## Hg7S3SeTe3 (R3m), on the lattice of Cd7S3SeTe3
DFT (r2SCAN) results
average distance from each atom to its closest neighbor: 2.646 Å
mean Hg-site bond distance (CN = 4): 2.693 Å

## V$_{3}$Se (Pm$\bar{3}$n, #223), cell parameters taken from Nb$_{3}$Se
DFT-PBEsol results
average distance from each atom to its closest neighbor: 2.624 Å
mean V-site bond distance (CN = 14): 2.962 Å

## MoCuNi2 (I4/mmm), on the lattice of MoPtNi2
DFT (r2SCAN) results
average distance from each atom to its closest neighbor: 2.622 Å
mean Cu-site bond distance (CN = 12): 2.630 Å

## CoNi$_{3}$Pd$_{2}$ (P3m1, #156), cell parameters taken from CoNi$_{3}$Cu$_{2}$
DFT (r2SCAN) results
average distance from each atom to its closest neighbor: 2.402 Å
mean Pd-site bond distance (CN = 12): 2.560 Å